beta-Nb₂C was studied in GGA-PBEsol, where its near-Fermi-level density of states (DOS, window half-width ≈ 0.4 eV) equals 0.493 states/eV per atom.

Within GGA-PBEsol, Cu2GeSTe2 in Imm2 is found to have an E_form of -0.13 eV atom⁻¹.

Ti₃Sr₄O₁₀ in I4/mmm, No. 139 (biaxial ε∥ = +0.5%, (001) plane) was studied in r2SCAN+D3(BJ), where its elastic strain energy equals 0.660 meV atom⁻¹ and its average of the two in-plane principal stresses (tension taken as positive) equals 1.676 GPa.

Within GGA-PBEsol, ordered Mg₀.₇₅Zn₀.₂₅Te in P-43m, No. 215 is found to have a static dielectric constant κ of 8.8.

In₄ScLa in P6/mmm, No. 191 was studied in SOGGA11, where its lowest q = 0 optical phonon frequency ν_opt (minus sign if imaginary) equals 32.07 1/cm.

Within rVV10, TeSe₂ in C2, No. 5 (ε_[010] = -1.6%, uniaxial) (remark: doubtful: it relaxed to a cell whose proportions differ from the given one's by over 8%) is found to have a lowest q = 0 optical phonon frequency ν_opt (minus sign if imaginary) of 96.65 1/cm.

Within HSE12s, TiWSi₂ in P2₁/m, No. 11 is found to have a calculated band gap of 0.00 eV.

Mg₂Hg₂Sr in I4/mmm, No. 139 was studied in PBEsol+D3(BJ) (remark: doubtful: it includes the strain energy of another functional's geometry), where its E_form equals -0.41 eV atom⁻¹.